{"compound": "Bi3SbV4O16", "space_group": "P2, monoclinic", "method": "MACE-MPA-0 (machine-learned potential)", "remark": "doubtful: the cell and its end members may not have kept one structure", "energy relative to the composition-weighted average of BiVO4 and SbVO4 in their Pbcn forms [meV per atom]": -1.367}